Compound	Symmetry	Case	Theory	Remark	Result	experiment
Cu<sub>3</sub>PtTa<sub>2</sub>	R-3m	-	r2SCAN	-	D<sub>calc</sub> 14.63 g/cm^3; mean nearest-neighbour distance 2.589 Å; a-axis length 4.880 Å; unit cell dimension c 12.34 Å; average Cu-site bond length (6 nearest neighbors) 2.458 Å	-
Mg<sub>2</sub>Mn<sub>3</sub>STe<sub>4</sub>	R3m	-	HSE06	not the ground state	D<sub>calc</sub> 4.054 g/cm^3; mean nearest-neighbour distance 2.678 Å; a-axis length 4.439 Å; unit cell dimension c 54.42 Å; average Mn-site bond length (4 nearest neighbors) 2.722 Å	-
Ga<sub>2</sub>Fe<sub>2</sub>S<sub>5</sub>	P-3m1	-	r2SCAN+rVV10	not the ground state	D<sub>calc</sub> 3.993 g/cm^3; mean nearest-neighbour distance 2.321 Å; a-axis length 3.623 Å; unit cell dimension c 15.05 Å; average Fe-site bond length (6 nearest neighbors) 2.494 Å	-
Cu<sub>4</sub>SO<sub>3</sub>	I-42m	-	r2SCAN	-	D<sub>calc</sub> 5.634 g/cm^3; mean nearest-neighbour distance 1.951 Å; a-axis length 4.275 Å; unit cell dimension c 10.78 Å; average bond length from O to its 4 closest atoms 1.983 Å; average bond length from S to its 4 closest atoms 2.160 Å	-
Ti<sub>5</sub>Ta<sub>3</sub>	P4/mmm	-	r2SCAN	-	D<sub>calc</sub> 9.306 g/cm^3; mean nearest-neighbour distance 2.820 Å; a-axis length 3.400 Å; unit cell dimension c 12.07 Å; average Ti-site bond length (8 nearest neighbors) 2.847 Å	-
Pd<sub>2</sub>Nb	I4/mmm	-	r2SCAN	-	D<sub>calc</sub> 10.64 g/cm^3; mean nearest-neighbour distance 2.749 Å; a-axis length 3.366 Å; unit cell dimension c 8.418 Å; average Nb-site bond length (10 nearest neighbors) 2.766 Å	-
ordered NbSi<sub>0.25</sub>Ge<sub>0.75</sub>Se	I-42m	-	r2SCAN+D3(BJ)	-	D<sub>calc</sub> 6.882 g/cm^3; mean nearest-neighbour distance 2.607 Å; a-axis length 4.928 Å; unit cell dimension c 18.55 Å; average bond length from Si to its 8 closest atoms 2.554 Å; average bond length from Ge to its 8 closest atoms 2.572 Å	-
Be<sub>2</sub>HgSSe<sub>2</sub>	P3m1	-	r2SCAN	-	D<sub>calc</sub> 5.728 g/cm^3; mean nearest-neighbour distance 2.231 Å; a-axis length 3.764 Å; unit cell dimension c 9.655 Å; average Be-site bond length (4 nearest neighbors) 2.242 Å	-
Mg3Au3Ge	R-3m	-	r2SCAN	-	D<sub>calc</sub> 9.040 g/cm^3; mean nearest-neighbour distance 2.786 Å; a-axis length 9.074 Å; unit cell dimension c 5.691 Å; average Au-site bond length (12 nearest neighbors) 2.945 Å	-
thallium tin triiodide	R-3, No. 148	-	rVV10	-	D<sub>calc</sub> 5.157 g/cm^3; mean nearest-neighbour distance 3.256 Å; a-axis length 8.234 Å; mean first-shell distance at the I site 3.216 Å	-
zinc-blende MgSe	-	(001) plane strained biaxially by -1.6%	r2SCAN	-	D<sub>calc</sub> 3.312 g/cm^3; mean nearest-neighbour distance 2.563 Å; minimum first-shell coordination distance d<sub>min</sub> of Se 2.563 Å; longest Se–neighbour distance in the first coordination sphere 2.563 Å; relative change in the (001) interplanar spacing 2.117 %	unstrained MgSe (rock salt, Fm-3m): density 4.2 g/cm³
Al<sub>2</sub>Cu<sub>2</sub>MoV	P4mm	-	r2SCAN	-	D<sub>calc</sub> 6.646 g/cm^3; mean nearest-neighbour distance 2.536 Å; average bond length from V to its 14 closest atoms 2.802 Å; average bond length from Mo to its 14 closest atoms 2.806 Å	-
Ga<sub>3</sub>Al<sub>2</sub>BP<sub>6</sub>	Pmm2	-	r2SCAN	-	D<sub>calc</sub> 3.383 g/cm^3; mean nearest-neighbour distance 2.288 Å; a-axis length 3.734 Å; lattice constant b 3.735 Å; unit cell dimension c 16.18 Å; average Al-site bond length (4 nearest neighbors) 2.342 Å	-
InZnZr<sub>2</sub>Sc<sub>8</sub>	I4/mmm	-	r2SCAN	-	D<sub>calc</sub> 4.312 g/cm^3; mean nearest-neighbour distance 3.101 Å; a-axis length 4.584 Å; unit cell dimension c 26.48 Å; average In-site bond length (12 nearest neighbors) 3.083 Å	-
GaNi<sub>2</sub>Sr<sub>2</sub>Ge	P4mm	-	PBEsol	-	D<sub>calc</sub> 5.522 g/cm^3; mean nearest-neighbour distance 2.634 Å; a-axis length 4.245 Å; unit cell dimension c 7.259 Å; average Ni-site bond length (4 nearest neighbors) 2.402 Å	-
Cs<sub>6</sub>OTe<sub>2</sub>	P-3m1	-	r2SCAN	-	D<sub>calc</sub> 4.559 g/cm^3; mean nearest-neighbour distance 3.108 Å; a-axis length 8.244 Å; unit cell dimension c 6.614 Å; mean first-shell distance at the Cs site 2.875 Å	-